Simulation summary

| formula | symmetry | system | method | result |
|---|---|---|---|---|
| tetragonal PbO | - | - | r2SCAN+rVV10 | exfoliation energy 22.2 meV/Å²; depth of a free layer's highest filled level below the vacuum's 4.97 eV; net moment of a free layer 0 μB per nm²; calculated excess of a free layer's least direct gap over its band gap 0.00 eV; calculated excess of a free layer's band gap over the crystal's 1.75 eV |
| Mg2(BH4)F3 | R-3 | orbitals: B F H Mg | r2SCAN+rVV10 | exfoliation energy 4.8 meV/Å²; share of B s at the top of a free layer's filled states 0.0 %; share of B p at the top of a free layer's filled states 43 %; share of F s at the top of a free layer's filled states 0.0 %; share of F p at the top of a free layer's filled states 0.0 %; share of H s at the top of a free layer's filled states 55 % |
| NbOBrF2 | Pc | - | r2SCAN+rVV10 | exfoliation energy 11.2 meV/Å²; depth of a free layer's lowest empty level below the vacuum's 6.46 eV |
| CuCl2 | C2/c | - | r2SCAN+rVV10 | exfoliation energy 5.6 meV/Å² |
| K3Sn5Cl3F10 | Cmcm | - | r2SCAN+rVV10 | exfoliation energy 17.1 meV/Å²; depth of a free layer's highest filled level below the vacuum's 5.67 eV; net moment of a free layer 0 μB per nm²; calculated excess of a free layer's least direct gap over its band gap 0.29 eV; calculated excess of a free layer's band gap over the crystal's 0.26 eV |
| 1T-MnSe2 | - | - | r2SCAN+rVV10 | exfoliation energy 20.8 meV/Å²; exfoliation energy without the dispersion term 4.0 meV/Å² |
| HfMoO4(TeO3) | P-1 | - | r2SCAN+D4 | exfoliation energy 17.7 meV/Å² |
| BiN | P4/nmm | - | r2SCAN+rVV10 | exfoliation energy 29.1 meV/Å² |
| Cs2O | R-3m | - | vdW-DF3-opt2 | exfoliation energy 9.8 meV/Å² |
| ScSI | P3m1 | - | PBE | exfoliation energy 1.5 meV/Å² |
| Cd2P2Se6 | R-3 | - | r2SCAN+rVV10 | exfoliation energy 16.2 meV/Å²; depth of a free layer's highest filled level below the vacuum's 5.89 eV; net moment of a free layer 0 μB per nm²; calculated excess of a free layer's least direct gap over its band gap 0.35 eV; calculated excess of a free layer's band gap over the crystal's 0.22 eV |
| TlOH | R-3m | - | rev-vdW-DF2 | exfoliation energy 12.5 meV/Å² |